First-principles data

| Crystal | Space group | Case | Functional | Result |
|---|---|---|---|---|
| CuSrBa3O5 | Cmcm | double counting: following, kelvin: 600 | PBEsol+DMFT at 600 K, paramagnetic | largest screened local moment along one axis from paramagnetic DMFT 0.8 μB; largest single-axis instantaneous local moment from dynamical mean-field theory 0.92 μB |
| V2FeSbO8 | Cmmm | double counting: fixed, kelvin: 1200 | PBEsol+DMFT at 1200 K with a fixed double counting, paramagnetic | largest screened local moment along one axis from paramagnetic DMFT 4.3 μB; largest single-axis instantaneous local moment from dynamical mean-field theory 4.38 μB |
| NbCoBr6 | C2 | double counting: fixed, kelvin: 600 | PBEsol+DMFT at 600 K with a fixed double counting, paramagnetic | largest screened local moment along one axis from paramagnetic DMFT 2.2 μB; largest single-axis instantaneous local moment from dynamical mean-field theory 2.26 μB |
| HgCuO2 | I4_1/a | double counting: following, kelvin: 600 | PBEsol+DMFT at 600 K, paramagnetic | largest screened local moment along one axis from paramagnetic DMFT 0.8 μB; largest single-axis instantaneous local moment from dynamical mean-field theory 0.93 μB |
| CaCrCl4 | I4/mcm | double counting: following, kelvin: 600 | PBEsol+DMFT at 600 K, paramagnetic | largest screened local moment along one axis from paramagnetic DMFT 4.0 μB |
| CrAl3O6 | R3 | double counting: following, kelvin: 600 | PBEsol+DMFT at 600 K, paramagnetic | largest screened local moment along one axis from paramagnetic DMFT 2.9 μB; largest single-axis instantaneous local moment from dynamical mean-field theory 3.07 μB |
| RuMn2Br7 | C2/m | u: 3.8, double counting: following, kelvin: 600 | PBEsol+DMFT at 600 K with U = 3.8 eV, paramagnetic | largest screened local moment along one axis from paramagnetic DMFT 4.8 μB; largest single-axis instantaneous local moment from dynamical mean-field theory 4.83 μB |
| MnNbI6 | P312 | double counting: following, kelvin: 600 | PBEsol+DMFT at 600 K, paramagnetic | largest screened local moment along one axis from paramagnetic DMFT 4.8 μB; largest single-axis instantaneous local moment from dynamical mean-field theory 4.82 μB |